| Crystal | System | Functional | Remark | Result |
|---|---|---|---|---|
| a-In–Ga–Zn–O with cation ratio In:Ga:Zn = 1:3:6 | hydroxyl's O at interstitial H (charge +1) | r2SCAN with half a core hole | such values missed their lab check; a learned potential made the glass; some sites aren't minima in HSE06; some sites include a lasting rearrangement of the glass | O K-edge centroid scatter (1σ, 31 sites) 0.27 eV; O K-edge XAS centroid (528–548 eV, 1 eV broadening, calibrated to the measured ZnO peak), averaged over the 7 sites bonded to 1 Ga and 1 Zn 540.30 eV; O K-edge XAS centroid (528–548 eV, 1 eV broadening, calibrated to the measured ZnO peak), averaged over the 3 sites bonded to 1 Ga and 2 Zn 540.39 eV; O K-edge XAS centroid (528–548 eV, 1 eV broadening, calibrated to the measured ZnO peak), averaged over the 3 sites bonded to 1 In and 1 Zn 540.01 eV; O K-edge XAS centroid (528–548 eV, 1 eV broadening, calibrated to the measured ZnO peak), averaged over the 6 sites bonded to 1 In and 2 Zn 540.02 eV; O K-edge XAS centroid (528–548 eV, 1 eV broadening, calibrated to the measured ZnO peak, averaged over the 8 O sites bonded to 3 Zn) 540.27 eV |
| a-In–Ga–Zn–O with cation ratio In:Ga:Zn = 2:1:3 | hydroxyl's O at interstitial H (charge +1) | r2SCAN with a full core hole | such values missed their lab check; a learned potential made the glass; some sites include a lasting rearrangement of the glass | O K-edge centroid scatter (1σ, 29 sites) 0.26 eV; O K-edge XAS centroid (528–548 eV, 1 eV broadening, calibrated to the measured ZnO peak), averaged over the 8 sites bonded to 2 In and 1 Zn 539.18 eV; O K-edge XAS centroid (528–548 eV, 1 eV broadening, calibrated to the measured ZnO peak, averaged over the 3 O sites bonded to 3 In) 539.24 eV; O K-edge NEXAFS centroid position (528 to 548 eV, broadened by 1 eV, energy axis calibrated on the experimental ZnO peak, mean of the 5 absorbing sites with a first coordination shell of 1 In, 1 Ga and 1 Zn) 539.43 eV; O K-edge XAS centroid (528–548 eV, 1 eV broadening, calibrated to the measured ZnO peak), averaged over the 5 sites bonded to 1 In and 2 Zn 539.51 eV; O K-edge XAS centroid (528–548 eV, 1 eV broadening, calibrated to the measured ZnO peak, averaged over the 5 O sites bonded to 3 Zn) 539.55 eV |